Simulation summary

We ran hybrid DFT (HSE06) on V_O defect in the interface region of a-HfO₂ on a-Al₂O₃ (site in the amorphous HfO₂ film, 5.2 Å off interface 2, CN = 4 (Hf)) (remark: one site in one model; a metastable level; this method missed its lab check) and found that its vertical level above valence band of amorphous HfO2 (charge +1 to 0) is 4.76 eV, its relaxation energy after the vertical transition (charge +1 to 0) is 1.00 eV, its vertical level above valence band of amorphous HfO2 (charge 0 to +1) is 2.68 eV, its relaxation energy after the vertical transition (charge 0 to +1) is 1.07 eV and its mass-weighted displacement ΔQ between the charge states (+1/0) is 5.7 amu^½ Å.
When the reaction Rh(CH2CHCH2)3* + O* → Rh(CH2CHCH2)2(CH2CHCH)* + OH* on Rh(111) precovered with 5.1 O per nm² (1.57 nm² cell) is calculated with r²SCAN+rVV10//rev-vdW-DF2 (remark: the same calculation in rev-vdW-DF2 missed its lab check on clean surfaces' barriers; the slab's lower magnetic state isn't used), the activation barrier from the separately adsorbed reactants is 0.73 eV.
We ran r²SCAN+rVV10 on a vacuum-separated HfO₂ (011) slab containing 8 cation planes and constructed from the non-centrosymmetric orthorhombic structure (space group Pca2_1) (P ∥ c, 4 H₂O(ads) per face and 1 H⁺ transferred (+ face → − face) per 37 Å² cell) (remark: not checked against measurements; rough, as the bare film leaves this phase) and found that its energy change from the bare film (per cell, taking up H2O, negative if favorable) is -10.404 eV.
When α-ThSi2-type LaSi2 [I41/amd] (r2SCAN structure) is calculated with hybrid DFT (HSE06), the ballistic conductance per area (across the (001) plane) is 0.460 ×10¹⁵ S/m², the ballistic conductance per area (across the (100) plane) is 0.526 ×10¹⁵ S/m², the ballistic conductance per area (across the (110) plane) is 0.538 ×10¹⁵ S/m², the ballistic conductance per area (across the (101) plane) is 0.514 ×10¹⁵ S/m² and the ballistic conductance per area (across the (111) plane) is 0.534 ×10¹⁵ S/m².
When a defect pair of a substitutional Al dopant and a substitutional Pt dopant in Si (charge 0, spin 1/2, about C1 symmetry, nucleus: Si with 4 Si at 2.35 to 2.36 Å, 3.77 Å from the atom with the most spin) is calculated with DD-PBE0 on HSE06 geometries (remark: the isotropic part lacks core polarization), the isotropic ²⁹Si hyperfine coupling a is -18.6 MHz and the axial ²⁹Si hyperfine coupling b (A∥ = a + 2b) is -4.16 MHz.
We ran ωB97M-V//ωB97X-D3(BJ) on the product complex of the gas-phase protolysis Ir(acac)(cod) + CH3OH → Ir(CH3O)(cod) + Hacac (singlet; Hacac: acetylacetone (enol), acac: acetylacetonate, cod: 1,5-cyclooctadiene) (remark: not checked against measurements) and found that its enthalpy at 298 K relative to the separated reactants is 60.0 kJ/mol.
We ran rev-vdW-DF2//r²SCAN+rVV10 on MoO2Cl2 adsorbed on a full inhibitor layer of 1,3-dimethylimidazol-2-ylidene (bound by IMe → C5H7N2* + ½ H2; 3.4 per nm²) on TiN (100), bare (1.78 nm² supercell) (remark: not checked against measurements; its electronic state is in doubt) and found that its molecular adsorption energy (negative if bound) is -2.96 eV.
When the reaction Mo(CH₂CHCH₂)* + H* → Mo* + CH₃CHCH₂* on Mo(111) is calculated with harmonic transition-state theory on optB88-vdW//rev-vdW-DF2 (remark: the same calculation in rev-vdW-DF2 missed its lab check on barriers; the saddle is only one stage's, and another may be higher; DFT didn't follow the whole path; the saddle is mainly another motion than the bond's breaking), the log10 of the forward rate constant in s⁻¹ (200 °C, per site at unit coverages) is 0.0, the log10 of the forward rate constant in s⁻¹ (300 °C, per site at unit coverages) is 2.4, the log10 of the forward rate constant in s⁻¹ (400 °C, per site at unit coverages) is 4.1 and the log10 of the backward rate constant in s⁻¹ (300 °C, per site at unit coverages) is 7.8.